When the YZrGe(001) surface (I4/mmm, No. 139) (7.9 Å thick layer) is calculated with PBEsol, the density of states within about 0.2 eV of the Fermi energy is 0.983 states/eV per atom.